Simulation summary

[r2SCAN meta-GGA] AlSi₃C₃N in P3m1, no. 156, temperature: 300, grain: 20: κL along the highest-κ direction at 300 K (r2SCAN, BTE) = 346.65 W m⁻¹ K⁻¹, average lattice thermal conductivity κL at 300 K without isotope scattering (Boltzmann transport equation, r2SCAN) = 325.60 W m⁻¹ K⁻¹, four-phonon contribution to the total scattering rate of heat-carrying phonons at 300 K (BTE, r2SCAN) = 1.4 %, thermal-conductivity-weighted median phonon mean free path at 300 K from r2SCAN BTE calculations = 506.2 nm, κph,a (300 K, r2SCAN BTE) = 346.65 W m⁻¹ K⁻¹, lattice thermal cond. κ_latt ∥ b (T = 300 K, r2SCAN, Boltzmann eq.) = 346.65 W m⁻¹ K⁻¹
[r2SCAN meta-GGA] Al₂SeO₆ in P321, no. 150, temperature: 300: κL along the highest-κ direction at 300 K (r2SCAN, BTE) = 19.52 W m⁻¹ K⁻¹, average lattice thermal conductivity κL at 300 K without isotope scattering (Boltzmann transport equation, r2SCAN) = 18.74 W m⁻¹ K⁻¹, four-phonon contribution to the total scattering rate of heat-carrying phonons at 300 K (BTE, r2SCAN) = 1.5 %, thermal-conductivity-weighted median phonon mean free path at 300 K from r2SCAN BTE calculations = 68.8 nm, κph,a (300 K, r2SCAN BTE) = 17.76 W m⁻¹ K⁻¹, lattice thermal cond. κ_latt ∥ b (T = 300 K, r2SCAN, Boltzmann eq.) = 17.76 W m⁻¹ K⁻¹
[r2SCAN+rVV10] sulvanite-type Cu₃VTe₄ in P4̄3m, no. 215, temperature: 300, grain: 50: κL along the highest-κ direction at 300 K (r2SCAN, BTE) = 6.87 W m⁻¹ K⁻¹, average lattice thermal conductivity κL at 300 K without isotope scattering (Boltzmann transport equation, r2SCAN) = 7.02 W m⁻¹ K⁻¹, four-phonon contribution to the total scattering rate of heat-carrying phonons at 300 K (BTE, r2SCAN) = 12.3 %, thermal-conductivity-weighted median phonon mean free path at 300 K from r2SCAN BTE calculations = 108.7 nm, κph,a (300 K, r2SCAN BTE) = 6.87 W m⁻¹ K⁻¹, lattice thermal cond. κ_latt ∥ b (T = 300 K, r2SCAN, Boltzmann eq.) = 6.87 W m⁻¹ K⁻¹
[r2SCAN meta-GGA] CdGa₂SiP₄ in I4̄2m, no. 121, temperature: 300: κL along the highest-κ direction at 300 K (r2SCAN, BTE) = 25.20 W m⁻¹ K⁻¹, average lattice thermal conductivity κL at 300 K without isotope scattering (Boltzmann transport equation, r2SCAN) = 24.57 W m⁻¹ K⁻¹, four-phonon contribution to the total scattering rate of heat-carrying phonons at 300 K (BTE, r2SCAN) = 7.8 %, thermal-conductivity-weighted median phonon mean free path at 300 K from r2SCAN BTE calculations = 519.6 nm, κph,a (300 K, r2SCAN BTE) = 25.20 W m⁻¹ K⁻¹, lattice thermal cond. κ_latt ∥ b (T = 300 K, r2SCAN, Boltzmann eq.) = 25.20 W m⁻¹ K⁻¹
[r2SCAN+rVV10] CsRb₄SnP₃ in P2₁/c, no. 14: κL along the highest-κ direction at 300 K (r2SCAN, BTE) = 0.40 W m⁻¹ K⁻¹
[r2SCAN+rVV10] LiZr3Co3SnBi2 in P3m1, temperature: 300: κL along the highest-κ direction at 300 K (r2SCAN, BTE) = 8.82 W m⁻¹ K⁻¹, average lattice thermal conductivity κL at 300 K without isotope scattering (Boltzmann transport equation, r2SCAN) = 8.84 W m⁻¹ K⁻¹, four-phonon contribution to the total scattering rate of heat-carrying phonons at 300 K (BTE, r2SCAN) = 2.9 %, thermal-conductivity-weighted median phonon mean free path at 300 K from r2SCAN BTE calculations = 70.2 nm, κph,a (300 K, r2SCAN BTE) = 8.82 W m⁻¹ K⁻¹, lattice thermal cond. κ_latt ∥ b (T = 300 K, r2SCAN, Boltzmann eq.) = 8.82 W m⁻¹ K⁻¹
[r2SCAN+rVV10] ordered Sn₀.₅Ge₀.₅Te in Pmc2₁, no. 26: κL along the highest-κ direction at 300 K (r2SCAN, BTE) = 2.77 W m⁻¹ K⁻¹
[r2SCAN meta-GGA] Ba₂RuO₅ in I4mm, no. 107: κL along the highest-κ direction at 300 K (r2SCAN, BTE) = 2.17 W m⁻¹ K⁻¹